cubic Yb4Rh7Ge6 [Im-3m] by r2SCAN -> nearest-neighbour Rh–Ge distance 2.55 angstrom, nearest-neighbour Yb–Rh distance 2.94 angstrom
tetragonal La2FePt3Ge4 [P-4m2] by r2SCAN -> nearest-neighbour Pt–Ge distance 2.51 angstrom, nearest-neighbour Fe–Ge distance 2.53 angstrom, nearest-neighbour La–Pt distance 3.32 angstrom
rhombohedral SrLaCu2 [R3m] by r2SCAN+rVV10 -> shortest Cu–Cu distance 2.45 angstrom, nearest-neighbour La–Cu distance 3.03 angstrom, nearest-neighbour Sr–Cu distance 3.22 angstrom
monoclinic C2H5ClN4 [P21/c] by r2SCAN+rVV10 -> nearest-neighbour H–N distance 1.03 angstrom, nearest-neighbour C–H distance 1.08 angstrom, nearest-neighbour C–N distance 1.31 angstrom, nearest-neighbour H–Cl distance 2.14 angstrom
rhombohedral NpH2Br [R-3m] by r2SCAN+rVV10 -> nearest-neighbour Np–H distance 2.24 angstrom, nearest-neighbour H–Br distance 2.98 angstrom
rhombohedral Tl3PaSb3S8 [R-3m] by r2SCAN+rVV10 -> nearest-neighbour Pa–S distance 2.73 angstrom, nearest-neighbour Sb–S distance 2.75 angstrom, nearest-neighbour Tl–S distance 3.17 angstrom
trigonal KAlTiO4 [P31c] by r2SCAN -> nearest-neighbour Al–O distance 1.75 angstrom, nearest-neighbour Ti–O distance 1.80 angstrom, nearest-neighbour K–O distance 2.95 angstrom
TaFeRhZn [F-43m] by r2SCAN -> nearest-neighbour Fe–Zn distance 2.63 angstrom, nearest-neighbour Ta–Fe distance 2.63 angstrom, nearest-neighbour Ta–Rh distance 2.63 angstrom
tetragonal Y4ZrAs5 [I4/m] by r2SCAN -> nearest-neighbour Zr–As distance 2.79 angstrom, nearest-neighbour Y–As distance 2.86 angstrom
monoclinic CaTiO(PO4) [C2/c] by r2SCAN+U -> nearest-neighbour P–O distance 1.54 angstrom, nearest-neighbour Ti–O distance 1.88 angstrom, nearest-neighbour Ca–O distance 2.22 angstrom
cubic AgCo4Se8 [F-43m] by r2SCAN -> nearest-neighbour Co–Se distance 2.36 angstrom, nearest-neighbour Ag–Se distance 2.48 angstrom
triclinic Pb3P4O13 [P-1] by r2SCAN -> nearest-neighbour P–O distance 1.49 angstrom, nearest-neighbour Pb–O distance 2.43 angstrom
BiHg4Se2Cl5 [P21/c] by r2SCAN+rVV10 -> nearest-neighbour Hg–Se distance 2.49 angstrom, shortest Hg–Hg distance 2.58 angstrom, nearest-neighbour Bi–Cl distance 2.65 angstrom
tetragonal LaNiRhSnAs [P4/nmm] by r2SCAN -> nearest-neighbour Rh–As distance 2.45 angstrom, nearest-neighbour Ni–As distance 2.46 angstrom, nearest-neighbour Rh–Sn distance 2.67 angstrom, nearest-neighbour La–Ni distance 3.16 angstrom
ScMgInSn [Pmmm] by r2SCAN -> nearest-neighbour Mg–In distance 3.11 angstrom, nearest-neighbour Sc–Sn distance 3.11 angstrom
monoclinic Ni5Pt2Cu2 [C2/m] by r2SCAN -> nearest-neighbour Ni–Cu distance 2.46 angstrom, shortest Ni–Ni distance 2.49 angstrom, nearest-neighbour Ni–Pt distance 2.54 angstrom
trigonal LiBaFeF6 [P312] by r2SCAN+U -> nearest-neighbour Fe–F distance 1.94 angstrom, nearest-neighbour Li–F distance 2.02 angstrom, nearest-neighbour Ba–F distance 2.61 angstrom
Ti6OS2 [C2/m] by r2SCAN -> nearest-neighbour Ti–O distance 2.07 angstrom, nearest-neighbour Ti–S distance 2.45 angstrom
La5Pd5Cu2 [C2/m] by r2SCAN -> nearest-neighbour Pd–Cu distance 2.56 angstrom, shortest Pd–Pd distance 2.85 angstrom, nearest-neighbour La–Pd distance 2.98 angstrom, nearest-neighbour La–Cu distance 3.05 angstrom
RaSrF4 [I41/amd] by r2SCAN -> nearest-neighbour Sr–F distance 2.56 angstrom, nearest-neighbour Ra–F distance 2.73 angstrom
KPu2F8 [C2/m] by r2SCAN+U -> nearest-neighbour Pu–F distance 2.30 angstrom, nearest-neighbour K–F distance 2.76 angstrom
rhombohedral Mg4Pd2AgAu [R-3m] by r2SCAN -> nearest-neighbour Mg–Au distance 2.76 angstrom, nearest-neighbour Mg–Pd distance 2.77 angstrom, nearest-neighbour Mg–Ag distance 2.80 angstrom
Sc10In3Sb3 [P-62m] by r2SCAN -> nearest-neighbour Sc–In distance 2.89 angstrom, nearest-neighbour Sc–Sb distance 2.89 angstrom
monoclinic Cu8Zn2Ga [C2/m] by r2SCAN -> nearest-neighbour Cu–Zn distance 2.51 angstrom, shortest Cu–Cu distance 2.52 angstrom, nearest-neighbour Cu–Ga distance 2.55 angstrom
orthorhombic CaLa5Au6 [Immm] by r2SCAN -> nearest-neighbour La–Au distance 3.20 angstrom, nearest-neighbour Ca–Au distance 3.28 angstrom
rhombohedral Sc3Ni2Al7 [R-3m] by r2SCAN -> nearest-neighbour Ni–Al distance 2.42 angstrom, shortest Al–Al distance 2.60 angstrom, nearest-neighbour Sc–Ni distance 3.04 angstrom, nearest-neighbour Sc–Al distance 3.09 angstrom
trigonal La2Co4GaAl [P-3m1] by r2SCAN -> nearest-neighbour Co–Al distance 2.43 angstrom, nearest-neighbour Co–Ga distance 2.43 angstrom, nearest-neighbour La–Co distance 2.74 angstrom
tetragonal Zr4RhPd [P4/mcc] by r2SCAN -> shortest Pd–Pd distance 2.76 angstrom, shortest Rh–Rh distance 2.76 angstrom, nearest-neighbour Zr–Rh distance 2.79 angstrom
antifluorite K2S by r2SCAN+rVV10 -> nearest-neighbour K–S distance 3.19 angstrom
La4AsTe3 [R-3m] by r2SCAN+rVV10 -> nearest-neighbour La–As distance 3.06 angstrom, nearest-neighbour La–Te distance 3.20 angstrom
tetragonal SrPd2SnSi [P4/nmm] by r2SCAN -> nearest-neighbour Pd–Si distance 2.42 angstrom, nearest-neighbour Pd–Sn distance 2.80 angstrom, nearest-neighbour Sr–Pd distance 3.31 angstrom
HgUCl5 [Imma] by r2SCAN+rVV10 -> nearest-neighbour U–Cl distance 2.47 angstrom, nearest-neighbour Hg–Cl distance 3.51 angstrom